monoclinic ZrO2 in P21/c, Pd on Zr's site, charge -1, spin 1/2, about C1 symmetry by HSE06 => total oxygen spin population 0.31 electrons, total palladium spin population 0.67 electrons, total zirconium spin population 0.02 electrons
alpha-quartz SiO$_2$ in No. 154, Re$_{Si}$ center, net charge +1, spin quantum number 1, approx. C2 local symmetry by HSE06 => total oxygen spin population 0.61 electrons, total rhenium spin population 1.36 electrons, total silicon spin population 0.03 electrons